Simulation summary

Within BEEF-vdW, KScRu2O6 (Imm2) (remark: doubtful: it includes the strain energy of another functional's geometry) is found to have a ΔHf of -1.6 eV per atom.
Within OFR2, Al3NiPt2Ti3 (P-62m) is found to have a ΔHf of -0.8 eV per atom.
Au2Hg2Pt4Zr (Imm2) was studied in r2SCAN-L (remark: doubtful: it includes the strain energy of another functional's geometry), where its ΔHf equals -0.2 eV per atom.
Within PBEsol, AgAlSe2 (silver aluminum selenide) (P42/m) is found to have a ΔHf of -0.5 eV per atom.
Within PBEsol, Pt5Co4Fe (Pmmm) is found to have a ΔHf of -0.1 eV per atom.
Zn4Pt5Sc (P4/mmm) was studied in vdW-DF-C09 (remark: doubtful: it includes the strain energy of another functional's geometry), where its ΔHf equals -0.7 eV per atom.
Sc6GeSe2S3 (C2/m) was studied in r2SCAN-L (remark: doubtful: it includes the strain energy of another functional's geometry), where its ΔHf equals -1.8 eV per atom.
Within SevenNet-l3i5 (machine-learned potential), Al3Fe2Ru (P4/mmm) is found to have a ΔHf of -0.5 eV per atom.
Within TM, InSeO3F (P21/m) (remark: doubtful: it includes the strain energy of another functional's geometry) is found to have a ΔHf of -1.5 eV per atom.
ordered Hf0.5Zr0.5STe (Cm) was studied in HSE06+D3(BJ) (remark: doubtful: it includes the strain energy of another functional's geometry), where its ΔHf equals -1.4 eV per atom.
ReMoTaSe6 (Cm) was studied in r2SCAN+D3(BJ), where its ΔHf equals -0.7 eV per atom.
FrAuI2Cl (I4/mmm) was studied in PBEsol, where its ΔHf equals -0.9 eV per atom.
BiIn2Au2 (Cmc21) was studied in PBEsol, where its ΔHf equals -0.1 eV per atom.
Within TM, a sheet of Zr3TaSe8 (C2/m) (1 layer) (remark: doubtful: it includes the strain energy of another functional's geometry) is found to have a ΔHf of -1.2 eV per atom.
Within PBEsol, Ni6Ag2CoCu3Sn4 (Cm) is found to have a ΔHf of 0.0 eV per atom.
Within PBEsol, Ir5Fe4V4 (I4/m) is found to have a ΔHf of -0.3 eV per atom.